First-principles data

Ge2 Ta1 Zr1 (space group Pmmm, orthorhombic) by PET-MAD-S 1.6 (machine-learned potential) (remark: without LO-TO splitting) -> highest zone-center phonon 295 cm⁻¹
ordered CuIn0.5Ga0.5O2 (space group P-3m1, trigonal) by DFT (PBE) (remark: doubtful) -> static dielectric constant 10.4
ordered GeS0.25Se0.75 (space group Pm, monoclinic) by rev-vdW-DF2 -> hole mass (harmonic mean over directions) 0.486 m_e
Ge2 Si1 (space group Fm-3m, cubic) by DFT (PBE) -> lowest optical phonon at the zone centre (negative if imaginary) 126.5 cm⁻¹
ordered Ta0.375Nb0.625N (space group P3m1, trigonal), uniaxial [0001] strain of +1.5%, laterally clamped by DFT (r2SCAN) -> mean distance to the nearest neighbour 2.240 Å, shortest distance from N to its first shell of neighbours 2.235 Å, longest distance from N to its first shell of neighbours 2.254 Å
Cr1 Hf3 N7 Nb3 (space group Cm, monoclinic), (010)-plane biaxial strain: +1.5%, cell clamped out of plane by DFT (PBE) -> calculated band gap 0.00 eV
ordered Li4Sr0.5Ca0.5B2O6 (space group P2/m, monoclinic), applied [001]–[010] shear of +4.5% by MACE-MPA-0 (machine-learned potential) -> energy relative to the unstrained cell 2.043 meV/atom, shear stress 1.359 GPa
AlPS4 (space group I222), +1.6% biaxial strain in the (001) plane by DFT (LDA) (remark: without LO-TO splitting) -> highest zone-center phonon 579 cm⁻¹